DFT results

[transition-state theory on optB88-vdW//r²SCAN+rVV10] hydroxylated monoclinic ZrO2(-111), with 4.5 bridging OH per nm², carrying the product of O-H* + Ru(cymene)(chd) → O-Ru(cymene)(chd·H)*, reaction Ru(cymene)(chd·H)* + H2 → RuH(cymene)(chd·H)* + H* (with that H on an atom that held the fragment), 1.33 nm² surface unit cell, gas-phase pressure of 10 Pa (remark: not checked against measurements; a lower path may exist; the product can fall back, so it assumes a further step that takes 1 s; with estimated vibrations): log10 of the net turnover frequency in s⁻¹ at 150 °C, neglecting competing reactions = -11.4, log10 of the net turnover frequency in s⁻¹ at 250 °C, neglecting competing reactions = -11.2, log10 of the net turnover frequency in s⁻¹ at 350 °C, neglecting competing reactions = -11.2, log10 of the net turnover frequency in s⁻¹ at 450 °C, neglecting competing reactions = -11.1
[transition-state theory on rev-vdW-DF2//r²SCAN+rVV10] Si(100)-(2×1), with one OH and one H on each dimer, and every OH on the same side of the row, reaction Ru(tmm)(CO)3 → Ru(tmm)(CO)2* + CO (Ru(tmm)(CO)3 = tricarbonyl(trimethylenemethane)ruthenium), 1.18 nm² cell, gas at 10 Pa (remark: this method missed its lab check on sticking probabilities): log10 of the net turnover frequency in s⁻¹ at 150 °C, neglecting competing reactions = -15.0, log10 of the net turnover frequency in s⁻¹ at 250 °C, neglecting competing reactions = -12.2, log10 of the net turnover frequency in s⁻¹ at 350 °C, neglecting competing reactions = -10.3, log10 of the net turnover frequency in s⁻¹ at 450 °C, neglecting competing reactions = -8.9
[transition-state theory on rev-vdW-DF2//r²SCAN+rVV10] Ru (0001), bare, reaction [C2H3O2]* + Ru(acac)2(CO)2 → [C2H3O2]Ru(acac)2(CO)* + CO (Ru(acac)2(CO)2 = bis(acetylacetonato)dicarbonylruthenium) at a full inhibitor layer of acetic acid (bound by AcOH → C2H3O2* + ½ H2; 7.6 per nm²), less one molecule per cell,, 1.57 nm² surface unit cell, gas-phase pressure of 10 Pa (remark: not checked against measurements; an unconfirmed saddle; the separated products may be too high; the top may be a constrained point on the way into the layer; with estimated vibrations): log10 of the net turnover frequency in s⁻¹ at 150 °C, neglecting competing reactions = -29.8, log10 of the net turnover frequency in s⁻¹ at 250 °C, neglecting competing reactions = -24.8, log10 of the net turnover frequency in s⁻¹ at 350 °C, neglecting competing reactions = -21.4
[transition-state theory on optB88-vdW//r²SCAN+rVV10] amorphous HfO2 with 6.7×10¹⁴ OH/cm², reaction CoCp(CO)2 → Co(C5H5)(CO)* + CO (CoCp(CO)2 = dicarbonyl(cyclopentadienyl)cobalt), 1.19 nm² surface unit cell, gas-phase pressure of 10 Pa (remark: r2SCAN+rVV10 missed its lab check on sticking probabilities; a higher saddle may lie on the way; one patch of a glass that a learned potential made; other bonds change too; the saddle may be that of another motion): log10 of the net turnover frequency in s⁻¹ at 150 °C, neglecting competing reactions = -8.0, log10 of the net turnover frequency in s⁻¹ at 250 °C, neglecting competing reactions = -6.7, log10 of the net turnover frequency in s⁻¹ at 350 °C, neglecting competing reactions = -5.7, log10 of the net turnover frequency in s⁻¹ at 450 °C, neglecting competing reactions = -5.0
[transition-state theory on r²SCAN+rVV10] Pt (111), bare, reaction C4H7O* + H2O → butanal + OH* at a full inhibitor layer of butanal (bound by butanal → C4H7O* + ½ H2; 5.4 per nm²), 1.67 nm² surface unit cell, gas-phase pressure of 10 Pa (remark: this method missed its lab check on layers' densities and losses; other bonds change too; the loss may only thin the layer): log10 of the net turnover frequency in s⁻¹ at 150 °C, neglecting competing reactions = -15.3, log10 of the net turnover frequency in s⁻¹ at 250 °C, neglecting competing reactions = -12.1, log10 of the net turnover frequency in s⁻¹ at 350 °C, neglecting competing reactions = -10.1, log10 of the net turnover frequency in s⁻¹ at 450 °C, neglecting competing reactions = -8.5
[transition-state theory on r²SCAN+rVV10] Mo (110), bare, reaction MoO2Cl2 → MoO2Cl* + Cl* at a full inhibitor layer of CF3C2H4SH (bound by CF3C2H4SH → C3H4SF3* + ½ H2; 5.9 per nm²), 1.54 nm² surface unit cell, gas-phase pressure of 10 Pa (remark: not checked against measurements; from a constrained structure, not a true saddle; the inhibitors move aside, over an unknown barrier; the rate leaves out the wait in a deeper state, so may be far too fast; the top may be a constrained point on the way into the layer; with estimated vibrations): log10 of the net turnover frequency in s⁻¹ at 250 °C, neglecting competing reactions = -27.5, log10 of the net turnover frequency in s⁻¹ at 400 °C, neglecting competing reactions = -21.5, log10 of the net turnover frequency in s⁻¹ at 550 °C, neglecting competing reactions = -17.6
[transition-state theory on rev-vdW-DF2//r²SCAN+rVV10] θ-TaN(0001), with a full layer of NH in the places of the next N, reaction N-H* + SiMe3(NMe2) → N-SiMe3* + HNMe2 (SiMe3(NMe2) = (dimethylamino)trimethylsilane), 0.89 nm² cell, gas at 10 Pa (remark: this method missed its lab check on sticking probabilities; a structure isn't fully relaxed; its electronic state is in doubt): log10 of the net turnover frequency in s⁻¹ at 150 °C, neglecting competing reactions = -32.6, log10 of the net turnover frequency in s⁻¹ at 250 °C, neglecting competing reactions = -27.1, log10 of the net turnover frequency in s⁻¹ at 350 °C, neglecting competing reactions = -23.3, log10 of the net turnover frequency in s⁻¹ at 450 °C, neglecting competing reactions = -20.6
[transition-state theory on optB88-vdW//r²SCAN+rVV10] amorphous Si3N4 with 4.3 NH2 and 4.3 NH per nm², reaction NH2* + APTES → C9H22NO3Si* + NH3 (APTES = (3-aminopropyl)triethoxysilane), 1.16 nm² cell, gas at 10 Pa (remark: r2SCAN+rVV10 missed its lab check on sticking probabilities; a higher saddle may lie on the way; crowded by its periodic images; its edge-sharing tetrahedra may be unusually reactive; one patch of a glass that a learned potential made; the slab has a lower form): log10 of the net turnover frequency in s⁻¹ at 150 °C, neglecting competing reactions = -6.7, log10 of the net turnover frequency in s⁻¹ at 250 °C, neglecting competing reactions = -5.6, log10 of the net turnover frequency in s⁻¹ at 350 °C, neglecting competing reactions = -5.4, log10 of the net turnover frequency in s⁻¹ at 450 °C, neglecting competing reactions = -5.2
[transition-state theory on optB88-vdW//r²SCAN+rVV10] Rh (111), bare, reaction SiMe3(NMe2) → SiMe3* + NMe2* (SiMe3(NMe2) = (dimethylamino)trimethylsilane), 0.99 nm² surface unit cell, gas-phase pressure of 10 Pa (remark: r2SCAN+rVV10 missed its lab check on sticking probabilities; crowded by its periodic images; from a constrained structure, not a true saddle; its electronic state is in doubt; r2SCAN+rVV10's magnetism here may be an artefact; the product can fall back, so it assumes a further step that takes 1 s; with estimated vibrations): log10 of the net turnover frequency in s⁻¹ at 150 °C, neglecting competing reactions = 3.9, log10 of the net turnover frequency in s⁻¹ at 250 °C, neglecting competing reactions = 0.9, log10 of the net turnover frequency in s⁻¹ at 350 °C, neglecting competing reactions = -1.4, log10 of the net turnover frequency in s⁻¹ at 450 °C, neglecting competing reactions = -3.1
[transition-state theory on optB88-vdW//r²SCAN+rVV10] amorphous Ta2O5 at an OH density of 4.7 per nm² with adsorbed Ru(chd)(CO)2*, formed by loss of CO from Ru(chd)(CO)3, reaction Ru(chd)(CO)2* + H2 → RuH(CO)2(chd·H)* (and then RuC8H10O2 leaves to the gas), 1.27 nm² surface unit cell, gas-phase pressure of 10 Pa (remark: not checked against measurements; a higher saddle may lie on the way; a lower path may exist; an upper limit; one patch of a glass that a learned potential made; the precursor's own reaction is doubtful; the saddle may be that of another motion; the slab has a lower form): log10 of the net turnover frequency in s⁻¹ at 150 °C, neglecting competing reactions = -5.4, log10 of the net turnover frequency in s⁻¹ at 250 °C, neglecting competing reactions = -3.7, log10 of the net turnover frequency in s⁻¹ at 350 °C, neglecting competing reactions = -2.5, log10 of the net turnover frequency in s⁻¹ at 450 °C, neglecting competing reactions = -1.6
[transition-state theory on optB88-vdW//r²SCAN+rVV10] TiN(100) (clean surface), reaction Ru(tmm)(CO)3 → Ru(tmm)(CO)2* + CO* (Ru(tmm)(CO)3 = tricarbonyl(trimethylenemethane)ruthenium) at a full inhibitor layer of 1-octanethiol (bound by OctSH → C8H17S* + ½ H2; 5.6 per nm²), less one molecule per cell,, 1.78 nm² surface unit cell, gas-phase pressure of 10 Pa (remark: not checked against measurements; a higher saddle may lie on the way; from a constrained structure, not a true saddle; its electronic state is in doubt; the product can fall back, so it assumes a further step that takes 1 s; the reference layer relaxed to a lower form; with estimated vibrations): log10 of the net turnover frequency in s⁻¹ at 150 °C, neglecting competing reactions = -30.5, log10 of the net turnover frequency in s⁻¹ at 250 °C, neglecting competing reactions = -27.3, log10 of the net turnover frequency in s⁻¹ at 350 °C, neglecting competing reactions = -25.1
[transition-state theory on optB88-vdW//r²SCAN+rVV10] bare W(110), reaction CH3S* + H2 → MeSH + H* at a full inhibitor layer of methanethiol (bound by MeSH → CH3S* + ½ H2; 8.1 per nm²), 1.48 nm² cell, gas at 10 Pa (remark: r2SCAN+rVV10 missed its lab check on layers' densities and losses; a higher saddle may lie on the way; the loss may only thin the layer): log10 of the net turnover frequency in s⁻¹ at 150 °C, neglecting competing reactions = -13.7, log10 of the net turnover frequency in s⁻¹ at 250 °C, neglecting competing reactions = -10.5, log10 of the net turnover frequency in s⁻¹ at 350 °C, neglecting competing reactions = -8.3, log10 of the net turnover frequency in s⁻¹ at 450 °C, neglecting competing reactions = -6.7
[transition-state theory on rev-vdW-DF2//r²SCAN+rVV10] bare NiSi(010), in the setting Pnma, whose b is the shortest axis, reaction [C4H9S]* + Ru(EtCp)2 → EtCp* + [C4H9S]Ru(EtCp) (Ru(EtCp)2 = bis(ethylcyclopentadienyl)ruthenium) at a full inhibitor layer of butanethiol (bound by BuSH → C4H9S* + H*; 4.4 per nm²), 1.13 nm² cell, gas at 10 Pa (remark: not checked against measurements; from a constrained structure, not a true saddle; the final products' energy is unknown; the slab has a lower form; with estimated vibrations): log10 of the net turnover frequency in s⁻¹ at 150 °C, neglecting competing reactions = -58.1, log10 of the net turnover frequency in s⁻¹ at 250 °C, neglecting competing reactions = -47.3, log10 of the net turnover frequency in s⁻¹ at 350 °C, neglecting competing reactions = -39.9
[transition-state theory on HSE06-D3(BJ)//r²SCAN+rVV10] H-covered Si0.5Ge0.5(100)-(2×1) in which both atoms of every dimer carry one H each, reaction Ge-H* + Hf(NEtMe)4 → Ge-Hf(NEtMe)3* + HNEtMe (Hf(NEtMe)4 = tetrakis(ethylmethylamido)hafnium), 1.22 nm² surface unit cell, gas-phase pressure of 10 Pa (remark: r2SCAN+rVV10 missed its lab check on sticking probabilities; crowded by its periodic images; one random arrangement of the alloy): log10 of the net turnover frequency in s⁻¹ at 150 °C, neglecting competing reactions = 4.0, log10 of the net turnover frequency in s⁻¹ at 250 °C, neglecting competing reactions = 3.2, log10 of the net turnover frequency in s⁻¹ at 350 °C, neglecting competing reactions = 2.4, log10 of the net turnover frequency in s⁻¹ at 450 °C, neglecting competing reactions = 1.7
[transition-state theory on r²SCAN+rVV10] bare C54-TiSi2(001) slab, reaction C4H12NSi* → CH3* + C3H9NSi* at a full inhibitor layer of bis(dimethylamino)dimethylsilane (bound by SiMe2(NMe2)2 → SiC4H12N* + C2H6N*; 1.3 per nm²), surface cell area 1.57 nm² (remark: this method missed its lab check on layers' densities and losses; faster ways of decomposing weren't searched; the product can fall back, so it assumes a further step that takes 1 s; the products may lie far above their lowest places; the slab has a lower form; with estimated vibrations): log10 of the net turnover frequency in s⁻¹ at 150 °C, neglecting competing reactions = -4.9, log10 of the net turnover frequency in s⁻¹ at 250 °C, neglecting competing reactions = -4.1, log10 of the net turnover frequency in s⁻¹ at 350 °C, neglecting competing reactions = -3.5, log10 of the net turnover frequency in s⁻¹ at 450 °C, neglecting competing reactions = -3.2
[transition-state theory on rev-vdW-DF2//r²SCAN+rVV10] amorphous Al2O3 with 7.2×10¹⁴ OH/cm², reaction O-H* + MoO2(acac)2 → O-MoO2(acac)* + Hacac (MoO2(acac)2 = bis(acetylacetonato)dioxomolybdenum) at a full inhibitor layer of bis(dimethylamino)dimethylsilane (bound by SiMe2(NMe2)2 + H* → SiC4H12N* + C2H7N; 1.8 per nm²), 1.11 nm² surface unit cell, gas-phase pressure of 10 Pa (remark: not checked against measurements; a higher saddle may lie on the way; an unconfirmed saddle; crowded by its periodic images; one patch of a glass that a learned potential made; the slab has a lower form; with estimated vibrations): log10 of the net turnover frequency in s⁻¹ at 150 °C, neglecting competing reactions = -8.7, log10 of the net turnover frequency in s⁻¹ at 250 °C, neglecting competing reactions = -8.0, log10 of the net turnover frequency in s⁻¹ at 350 °C, neglecting competing reactions = -7.4
[transition-state theory on r²SCAN+rVV10] amorphous SiO2 with 4.1 OH per nm², reaction [C7H5O2]* + Ru(tmm)(CO)3 → [C7H5O2]Ru(tmm)(CO)2* + CO (Ru(tmm)(CO)3 = tricarbonyl(trimethylenemethane)ruthenium) at a full inhibitor layer of benzoic acid (bound by PhCOOH + OH* → C7H5O2* + H2O; 3.4 per nm²), 1.45 nm² cell, gas at 10 Pa (remark: not checked against measurements; one patch of a glass that a learned potential made; the slab has a lower form; with estimated vibrations): log10 of the net turnover frequency in s⁻¹ at 150 °C, neglecting competing reactions = -18.6, log10 of the net turnover frequency in s⁻¹ at 250 °C, neglecting competing reactions = -15.4, log10 of the net turnover frequency in s⁻¹ at 350 °C, neglecting competing reactions = -13.2
[transition-state theory on optB88-vdW//r²SCAN+rVV10] Cu (111), bare, reaction Ta(NtBu)(NMe2)3 → C10H26N4Ta* + H* (by C-H scission; Ta(NtBu)(NMe2)3 = (tert-butylimido)tris(dimethylamido)tantalum) at a full inhibitor layer of butanethiol (bound by BuSH → C4H9S* + ½ H2; 6.1 per nm²), 1.48 nm² surface unit cell, gas-phase pressure of 10 Pa (remark: not checked against measurements; a surface atom is drawn up, over an unknown barrier; from a constrained structure, not a true saddle; the final products' energy is unknown; with estimated vibrations): log10 of the net turnover frequency in s⁻¹ at 150 °C, neglecting competing reactions = -39.1, log10 of the net turnover frequency in s⁻¹ at 250 °C, neglecting competing reactions = -32.6, log10 of the net turnover frequency in s⁻¹ at 350 °C, neglecting competing reactions = -28.1
[transition-state theory on optB88-vdW//r²SCAN+rVV10] hydroxylated rutile SnO2(110) carrying 4.7 terminal OH per nm² and 4.7 bridging OH per nm², reaction O-H* + Hf(NMe2)4 → O-Hf(NMe2)3* + HNMe2 (Hf(NMe2)4 = tetrakis(dimethylamido)hafnium), 1.29 nm² surface unit cell, gas-phase pressure of 10 Pa (remark: r2SCAN+rVV10 missed its lab check on sticking probabilities; a lower, reacted state exists; an electron probably moves on adsorption; an upper limit; includes a surface proton's move; no saddle was found; sensitive to the slab's thickness): log10 of the net turnover frequency in s⁻¹ at 150 °C, neglecting competing reactions = 4.1, log10 of the net turnover frequency in s⁻¹ at 250 °C, neglecting competing reactions = 4.1, log10 of the net turnover frequency in s⁻¹ at 350 °C, neglecting competing reactions = 4.0, log10 of the net turnover frequency in s⁻¹ at 450 °C, neglecting competing reactions = 4.0
[transition-state theory on r²SCAN+rVV10] amorphous MoO3 slab with a surface OH density of 4.1 per nm², modeling the native oxide on molybdenum, reaction O-H* + Hf(MeCp)2Me2 → O-Hf(MeCp)Me2* + MeCpH (Hf(MeCp)2Me2 = dimethylbis(methylcyclopentadienyl)hafnium), 1.46 nm² surface unit cell, gas-phase pressure of 10 Pa (remark: this method missed its lab check on sticking probabilities; an upper limit; from a constrained structure, not a true saddle; one patch of a glass that a learned potential made; with estimated vibrations): log10 of the net turnover frequency in s⁻¹ at 150 °C, neglecting competing reactions = -2.0, log10 of the net turnover frequency in s⁻¹ at 250 °C, neglecting competing reactions = -1.9, log10 of the net turnover frequency in s⁻¹ at 350 °C, neglecting competing reactions = -1.9, log10 of the net turnover frequency in s⁻¹ at 450 °C, neglecting competing reactions = -1.8
[transition-state theory on r²SCAN+rVV10] Ge(100)-(2×1), with one H on each dimer atom, reaction Mo(CO)6 → Mo(CO)5* + CO, 1.28 nm² cell, gas at 10 Pa (remark: this method missed its lab check on sticking probabilities): log10 of the net turnover frequency in s⁻¹ at 150 °C, neglecting competing reactions = -10.7, log10 of the net turnover frequency in s⁻¹ at 250 °C, neglecting competing reactions = -8.5, log10 of the net turnover frequency in s⁻¹ at 350 °C, neglecting competing reactions = -7.0, log10 of the net turnover frequency in s⁻¹ at 450 °C, neglecting competing reactions = -5.8
[transition-state theory on optB88-vdW//r²SCAN+rVV10] TiC(100) (clean surface), reaction RuO4 → RuO3* + O*, 1.21 nm² surface unit cell, gas-phase pressure of 10 Pa (remark: r2SCAN+rVV10 missed its lab check on sticking probabilities; a structure isn't fully relaxed; its electronic state is in doubt; with estimated vibrations): log10 of the net turnover frequency in s⁻¹ at 150 °C, neglecting competing reactions = 0.5, log10 of the net turnover frequency in s⁻¹ at 250 °C, neglecting competing reactions = 2.9, log10 of the net turnover frequency in s⁻¹ at 350 °C, neglecting competing reactions = 4.1, log10 of the net turnover frequency in s⁻¹ at 450 °C, neglecting competing reactions = 4.1
[transition-state theory on optB88-vdW//r²SCAN+rVV10] amorphous InGaZnO4 with 6.9×10¹⁴ OH/cm², reaction Hf(NEtMe)4 → Hf(NEtMe)3* + NEtMe* (Hf(NEtMe)4 = tetrakis(ethylmethylamido)hafnium), 2.33 nm² surface unit cell, gas-phase pressure of 10 Pa (remark: r2SCAN+rVV10 missed its lab check on sticking probabilities; a higher saddle may lie on the way; a lower path may exist; includes a rearrangement of the surface; one patch of a glass that a learned potential made; the adsorbed molecule has a nearly broken bond; the product can fall back, so it assumes a further step that takes 1 s; the slab has a lower form; with estimated vibrations): log10 of the net turnover frequency in s⁻¹ at 150 °C, neglecting competing reactions = -11.0, log10 of the net turnover frequency in s⁻¹ at 250 °C, neglecting competing reactions = -9.0, log10 of the net turnover frequency in s⁻¹ at 350 °C, neglecting competing reactions = -7.6, log10 of the net turnover frequency in s⁻¹ at 450 °C, neglecting competing reactions = -7.0